Computed values

Crystal; Symmetry; Functional; Remark; Energy of mixing ΔE_mix (reference states: Mo4SSe4Te3 and Pt4SSe4Te3, both in space group Pm) [meV atom⁻¹]
MoPt3SSe4Te3; Pm; MACE-MPA-0 (machine-learned potential); doubtful: it includes the strain energy of another functional's geometry; 55.11